compound; symmetry; theory; theoretical band-gap energy [eV]
GeSi2O6; C222, #21; DFT (PBEsol); 4.45